gas-phase ion-pair dissociation e⁻ + LuCl3 → LuCl2⁺ + Cl⁻ + e⁻
functional: PBE0-D3(BJ)//ωB97X-D3(BJ)
remark: not checked against measurements
thermochemical threshold at 0 K: 8.58 eV

gas-phase DI channel e⁻ + WO2I → 2e⁻ + WOI⁺ + O
functional: ωB97M-V//ωB97X-D3(BJ)
remark: not checked against measurements
thermochemical threshold at 0 K: 15.21 eV

the gas-phase dissociative ionization e⁻ + Co(EtCp)2 → Co(EtCp) + EtCp⁺ + 2 e⁻
functional: PBE0-D3(BJ)//ωB97X-D3(BJ)
remark: not checked against measurements; a ground state's spin is unsure
thermochemical threshold at 0 K: 11.43 eV

gas-phase ion-pair formation e⁻ + GaF3(OMe2) → GaF3⁻ + Me2O⁺ + e⁻
functional: r2SCAN-D4//ωB97X-D3(BJ)
remark: not checked against measurements
thermochemical threshold at 0 K: 8.84 eV